{"formula": "amorphous InGaZnO4 (cooled at 270 K/ps)", "case": "13 O atoms (those within 4 Å of the defect) at an O vacancy holding one H (charge -1; as H on metal; the missing O was bonded to 2 In and 1 Zn; nearest metals In at 1.9 Å, In at 2.0 Å, In at 2.6 Å, Ga at 3.2 Å and Ga at 3.3 Å)", "xc": "DFT (r2SCAN)", "remark": "not checked against measurements; a learned potential made the glass; metals trap two of the electrons, and in HSE06 such forms are almost never as stable as charge +1; includes a lasting rearrangement of the glass; without the cell's charged background, about 0.2 eV higher per unit of positive charge", "mean initial-state O 1s binding-energy shift (relative to the same atoms without the defect) [eV]": 0.18}